DFT results

formula & symmetry & case & theory & remark & result \\
\hline
amorphous InGaZnO4 quenched at 3 K/ps & - & O atom (of a hydroxyl; neighbours Zn at 2.01 Å (which has 4 O), Zn at 2.03 Å (4 O), In at 2.19 Å (6 O); H at 1.004 Å; 1.0 Å from the defect) at interstitial H (charge +1; as a hydroxyl; nearest metals Zn at 2.4 Å, Zn at 2.4 Å, In at 2.6 Å, Zn at 2.7 Å and In at 2.9 Å) & LAK ΔSCF on r²SCAN geometries & a learned potential made the glass; without the cell's charged background, about 0.2 eV higher per unit of positive charge & core-level O 1s binding-energy shift (relative to its element's mean in the defect-free film) 1.30 eV \\
gas-phase DEA reaction SnH2Br + e⁻ → SnH2⁻ + Br & - & - & B2GP-PLYP-D3(BJ)//ωB97X-D3(BJ) & not checked against measurements & thermochemical threshold energy at 0 K 1.19 eV \\
gaseous CoI(CO) & - & name: carbonyliodocobalt & ωB97M-V//ωB97X-D3(BJ) & not checked against measurements; unsure, as CCSD(T) disagrees; spin-contaminated & adiabatic electron affinity 1.72 eV \\
gas-phase reaction SiPh(OMe)3 + HF → SiPhF(OMe)2 + MeOH & - & - & transition-state theory on ωB97M(2)//PBE0-D3(BJ) & not checked against measurements; the barrier from the reactants' complex may be much higher & log10 of the rate per molecule in s⁻¹ under 100 Pa of the co-reactant (200 °C) -4.2; log10 of the rate per molecule in s⁻¹ under 100 Pa of the co-reactant (300 °C) -3.1; log10 of the rate per molecule in s⁻¹ under 100 Pa of the co-reactant (400 °C) -2.4 \\
atomic O adsorbed on bare β-Si3N4(0001) & - & coverage 0.67 per nm² & HSE06-D3//r²SCAN+rVV10 & not checked against measurements; the surface is metastable, as it has a lower form; a bond of the surface opens & adsorption energy (negative if bound) -4.35 eV; adsorption energy (against half a free O2 molecule) -1.63 eV \\
clean Pt(111) surface & - & Hf atom (in Cl3Hf; bonded to 3 Cl, and to 3 Pt of the surface) of the adsorbed product of the step HfCl4 → HfCl3* + Cl*, coverage 0.94 per nm² & r²SCAN+rVV10 & the program warned about the relaxation's electronic state; the product may have lower forms & shortest bond length Hf-Cl 2.33 Å; longest bond length Hf-Cl 2.44 Å; shortest bond length Hf-Pt (to the surface) 2.74 Å; longest bond length Hf-Pt (to the surface) 2.77 Å; height above the adsorbate-free surface's top heavy atom 2.3 Å \\
conversion of one TaCl5(g) with 5 Al(CH3)3(g) to Ta(s), releasing 5 Al(CH3)2Cl(g) and 5 CH3(g) & - & - & r²SCAN+rVV10//rev-vdW-DF2 & this method missed its lab check, putting depositions too far uphill & electronic reaction energy 6.11 eV; reaction free energy with each gas at 1 bar (200 °C) 2.90 eV; reaction free energy with each gas at 1 bar (300 °C) 2.31 eV; reaction free energy with each gas at 1 bar (400 °C) 1.74 eV \\
cubic STO & Pm-3m, cubic & Si incorporated on the Ti sublattice & DFT-r2SCAN & - & Bader charge of the Si atom (defect charge +2) 3.33 e; Bader charge of the Si atom (defect charge 0) 3.30 e \\
the gas-phase reaction Hf(CH3O)(MeCp)2(CH3) + Si(NH2)4 → Hf(MeCp)2(CH3)(NH2) + Si(NH2)3(OCH3) & - & second reactant: a molecular model of an amino group; surface modeled: silicon nitride & transition-state theory with Eckart tunneling on ωB97M-V//ωB97X-D3(BJ) & not checked against measurements & log10 of the rate constant in cm³ molecule⁻¹ s⁻¹ (100 °C, high-pressure limit) -21.9; log10 of the rate constant in cm³ molecule⁻¹ s⁻¹ (200 °C, high-pressure limit) -20.8; log10 of the rate constant in cm³ molecule⁻¹ s⁻¹ (300 °C, high-pressure limit) -20.0; log10 of the rate constant in cm³ molecule⁻¹ s⁻¹ (400 °C, high-pressure limit) -19.5 \\
HF-modified AlN(0001) (6.0 HF adsorbed per nm², top Al initially 75% NH2-capped and 25% NH3-capped) & - & removal of one surface atom as AlF3(g), 1.00 nm² cell & rev-vdW-DF2//r²SCAN+rVV10 & not checked against measurements; an upper bound; the polar slab has an unscreened field & removal energy (at the easiest site found, with any ligands taken from the surface) 7.73 eV \\
gas-phase dissociative electron attachment e⁻ + Ga(vinyl) → Ga + C2H3⁻ & - & - & r²SCAN-D4//ωB97X-D3(BJ) & not checked against measurements & thermochemical threshold energy at 0 K 2.39 eV \\
CHCHCHCC dissociation into CHCHCH and C2 on the Ni-terminated (100) surface of δ-Ni2Si (lattice axes b < a < c) & - & - & RPBE//rev-vdW-DF2 & not checked against measurements & reaction energy (each species adsorbed separately) 0.22 eV \\
gas-phase reaction GeCl2(NH2Me) → GeCl2 + MeNH2 & - & - & a collision-limit estimate on CCSD(T)//PBE0-D3(BJ) & not checked against measurements & log10 of an upper bound on the high-pressure rate constant in s⁻¹ (200 °C) 6.7; log10 of an upper bound on the high-pressure rate constant in s⁻¹ (300 °C) 8.6; log10 of an upper bound on the high-pressure rate constant in s⁻¹ (400 °C) 10.0 \\
gaseous Mo(iPrCp)2H & - & name: hydridobis(isopropylcyclopentadienyl)molybdenum & ωB97M-V//ωB97X-D3(BJ) & - & Mo 4d share of the orbital emptied by vertical ionization 76 %; C 2p share of the orbital emptied by vertical ionization 22 %; root-mean-square radius of the orbital emptied by vertical ionization 1.6 Å \\
H2O2 adsorbed on TiN(111), with a full layer of NH in the places of the next N & - & coverage 1.08 per nm², intact & r²SCAN+rVV10 & an idealized termination; at best metastable, as a reacted form is lower in r2SCAN+rVV10 & net Bader charge on the adsorbate -0.04 e; work function change on adsorption 0.35 eV \\
α-aluminum oxide & R-3c, rhombohedral & C–C defect pair (C_Al–C_O), charge +3, C1 symmetry, local vibrational mode: the 2nd highest of 4, mainly a stretch of O-C & DFT-r2SCAN & its lab check passed, but had no case like this; the structure may be metastable in r2SCAN & harmonic wavenumber 1102 cm-1; harmonic wavenumber (¹³C in place of ¹²C at both of the defect's C) 1071 cm-1; harmonic wavenumber (¹⁸O in place of ¹⁶O at an O 1.38 Å from the defect's C) 1093 cm-1 \\